First-principles data

r²SCAN+rVV10 run on PtN2Se2 [C2/m] finished: average on-site harmonic force constant for platinum = 315 N/m, average on-site harmonic force constant for nitrogen = 794 N/m, average on-site harmonic force constant for selenium = 160 N/m
HSE06+SOC run on MgInGaTe4 [#82], free carriers (electrons) finished: thermopower at 300 K for a doping level of 1e+18 cm⁻³ = -459 uV/K, thermopower at 300 K for a doping level of 1e+19 cm⁻³ = -269 uV/K, thermopower at 300 K for a doping level of 1e+20 cm⁻³ = -125 uV/K, thermopower at 300 K for a doping level of 1e+21 cm⁻³ = -51 uV/K
r²SCAN run on LaPS [#62], temp. 300 K finished: κ-weighted median phonon group velocity for transport along the least conductive direction = 2.1 km/s, median relaxation time τ of the heat carriers in the most thermally resistive direction = 17 ps
HSE06+SOC run on scandium orthoniobate [#30], p-type conduction (remark: The holes are so heavy that they may hop rather than move in bands, which the calculation assumes) finished: thermopower at 300 K for a doping level of 1e+18 cm⁻³ = 767 uV/K, thermopower at 300 K for a doping level of 1e+19 cm⁻³ = 569 uV/K, thermopower at 300 K for a doping level of 1e+20 cm⁻³ = 371 uV/K, thermopower at 300 K for a doping level of 1e+21 cm⁻³ = 179 uV/K
r²SCAN+SOC run on Cu2HgO4 [#88], free carriers (electrons) (remark: The undoped crystal's own electrons and holes change the coefficient by 10 μV/K or more up to 10¹⁹ per cm³ at 600 K and up to 10²⁰ at 900 K, and the second set's often at heavier doping and lower temperature too. Those values hang on the gap, and on giving electrons and holes the same relaxation time. r2SCAN usually makes a gap too narrow. HSE06 gives these bands a gap of 1.58 eV) finished: thermopower at 300 K for a doping level of 1e+18 cm⁻³ = -592 uV/K, thermopower at 300 K for a doping level of 1e+19 cm⁻³ = -395 uV/K, thermopower at 300 K for a doping level of 1e+20 cm⁻³ = -208 uV/K, thermopower at 300 K for a doping level of 1e+21 cm⁻³ = -63 uV/K
r²SCAN run on AgIn2SbO6 [#146] finished: frequency of the strongest IR mode = 467 1/cm, band strength A of the most intense IR absorption = 1915 km/mol, total integrated IR intensity = 6367 km/mol, max. polar LO freq. = 663 1/cm
r²SCAN run on BaLa2O4 [Pnma] finished: thermal expansion coefficient along the a axis at 300 K = 19.8 ppm/K, b-axis CTE at 300 K = 8.4 ppm/K, coefficient of thermal expansion (CTE) in the c direction at 300 K = 9.6 ppm/K
r²SCAN run on ruthenium monoboride [#187] finished: Ru–B nearest-neighbor distance = 2.18 Å
r²SCAN run on Li3Sr2C6O6N6F [#176], temp. 300 K finished: lattice thermal conductivity (κl) along [100] = 2.2 W/mK, lattice thermal conductivity along the b axis = 2.2 W/mK, lattice part of the thermal conductivity along c = 1.9 W/mK
r²SCAN run on dihafnium sulfide [#164] finished: plasma energy ħω_p along a = 3.0 eV, plasma energy along the c axis = 4.3 eV
r²SCAN+rVV10 run on magnesium dibromide [#164], temp. 300 K finished: lattice component of thermal conductivity (κl) = 4.5 W/mK, lattice thermal conductivity without isotope scattering = 4.5 W/mK, lattice thermal conductivity κL for 100 nm grains = 3.5 W/mK, lattice thermal diffusivity (D_lat) = 3.0 mm²/s, isochoric volumetric heat capacity = 1.48 MJ/(m³ K), anharmonic linewidth/frequency (heat-capacity-weighted, %) = 4.2
HSE06+SOC run on K2AgBi [#63], p-type conduction finished: peak τ-scaled power factor σS²/τ at 300 K = 20 ×10¹⁰ W/(m K² s), peak τ-scaled power factor σS²/τ at 600 K = 36 ×10¹⁰ W/(m K² s), peak τ-scaled power factor σS²/τ at 900 K = 45 ×10¹⁰ W/(m K² s)
r²SCAN+U and HSE06 run on Ba2SnVO6 [#139] finished: max. polar LO freq. = 744 1/cm
r²SCAN+rVV10 run on GeSeS [#25] finished: atomic volume = 24.3 Å^3/atom
r²SCAN+rVV10 run on Te [R-3] finished: F_vib(50 K) = 14 meV atom⁻¹, F_vib(100 K) = 5 meV atom⁻¹, F_vib(200 K) = -29 meV atom⁻¹, F_vib(298 K) = -75 meV atom⁻¹, F_vib(600 K) = -260 meV atom⁻¹, F_vib(1000 K) = -565 meV atom⁻¹
r²SCAN run on Sc4RuZnGa2 [#166] finished: energy of the highest-frequency phonon mode = 36 meV
r²SCAN run on CdZnSeS [P3m1] finished: most intense Raman peak = 162 1/cm, area % of the strongest Raman peak = 77, Raman efficiency of the strongest peak = 420 ×10⁻⁹ per cm per sr, Raman efficiency summed over all modes = 550 ×10⁻⁹ per cm per sr, Tr(ε∞)/3 = 6.01
r²SCAN+rVV10 and HSE06 run on Na6MnSe4 [#186] finished: electronic dielectric constant = 3.97, ε_ion = 4.11, real part of the refractive index = 1.99, double refraction = 0.030, electronic zero-frequency reflectivity R(0) = 0.110, electronic part of the polarisability (αel) = 31.8 Å³ per formula unit
r²SCAN run on CuGaSiSe4 [I-4], at 600 K finished: 50% quantile of the κL-weighted phonon frequency distribution for a 100 nm grain size = 44 1/cm, 90% quantile of the κL-weighted phonon frequency distribution for a 100 nm grain size = 70 1/cm
r²SCAN run on Eu2O3 [C2/m] finished: 1D u_rms(Eu) at 298 K = 0.077 Å, 1D u_rms(O) at 298 K = 0.100 Å
r²SCAN run on Ag2PbO2 [C2/c] finished: E_hull = 0.0 meV atom⁻¹, atomisation energy per atom = 3.48 eV per atom, crystal density = 8.55 g/cm3, heat of formation with spin-orbit effects included = -0.584 eV per atom
r²SCAN+rVV10 and HSE06 run on MnGaAlSe4 [#82] finished: C11 = 57.4 GPa, C12 = 27.2 GPa, C13 = 35.8 GPa, C33 = 62.1 GPa, C44 = 32.7 GPa, C66 = 26.6 GPa
r²SCAN+SOC run on CsCuF4 [#140], free carriers (electrons) (remark: The electrons are so heavy that they may hop rather than move in bands, which the calculation assumes) finished: thermopower at 600 K for a doping level of 1e+18 cm⁻³ = -819 uV/K, thermopower at 600 K for a doping level of 1e+19 cm⁻³ = -620 uV/K, thermopower at 600 K for a doping level of 1e+20 cm⁻³ = -422 uV/K, thermopower at 600 K for a doping level of 1e+21 cm⁻³ = -220 uV/K
r²SCAN+U run on nickelaustinite CaNi(AsO4)(OH), temp. 600 K finished: κL along a in a single 100 nm grain = 1.9 W/mK, phonon thermal conductivity in the b direction inside one 100 nm grain = 1.7 W/mK, lattice thermal conductivity κL of an individual 100 nm crystallite along the c axis = 2.0 W/mK
r²SCAN run on colquiriite lithium calcium aluminium fluoride finished: E_hull = 0.0 meV atom⁻¹, atomisation energy per atom = 5.26 eV per atom, crystal density = 3.00 g/cm3; vs measured: density 2.99 g/cm³ (trigonal, 300 K)
r²SCAN run on diamond (carbon) finished: dE_g/dT at 300 K = -0.09 meV/K, zero-point renormalization of the band gap = -365 meV, vibrational correction to the energy gap at 300 K including zero-point motion = -373 meV, thermal shift of the energy gap on going from 0 to 300 K = -8 meV, average phonon energy = 122 meV
r²SCAN run on Ba3Sc2TeO9 [P63mc] finished: frequency of the strongest IR mode = 578 1/cm, band strength A of the most intense IR absorption = 2700 km/mol, total integrated IR intensity = 13153 km/mol, max. polar LO freq. = 804 1/cm
r²SCAN run on Li5NCl2 [#166] finished: electron Fröhlich parameter αe = 2.15, electron-polaron binding energy Eb = 120 meV, electron polaron mass = 0.72 m0, dimensionless Fröhlich hole–phonon coupling constant = 4.40, Eb (hole polaron) = 247 meV, mean energy of the longitudinal polar phonons = 54 meV
r²SCAN run on Na4Ga3Ge3O12I sodalite finished: 1D u_rms(Na) at 298 K = 0.141 Å, 1D u_rms(Ga) at 298 K = 0.092 Å, 1D u_rms(Ge) at 298 K = 0.088 Å, 1D u_rms(O) at 298 K = 0.119 Å, 1D u_rms(I) at 298 K = 0.179 Å
r²SCAN+U run on trimanganese bis(orthophosphate) [#14] finished: 1D u_rms(Mn) at 298 K = 0.096 Å, 1D u_rms(P) at 298 K = 0.074 Å, 1D u_rms(O) at 298 K = 0.099 Å
r²SCAN run on Ag2AlBSe4 [#82] finished: E_hull = 37 meV atom⁻¹, atomisation energy per atom = 3.63 eV per atom, crystal density = 5.41 g/cm3
r²SCAN+rVV10 run on Ba3Sn2S7 [#14] finished: 1D u_rms(Ba) at 0 K = 0.043 Å, 1D u_rms(Sn) at 0 K = 0.040 Å, 1D u_rms(S) at 0 K = 0.060 Å